Calculated properties

Sc3Zn2Ga [P-3m1]; HSEsol+SOC; wavenumber of the lowest-lying optical phonon at the Brillouin zone centre (negative if imaginary): 108.0 cm^-1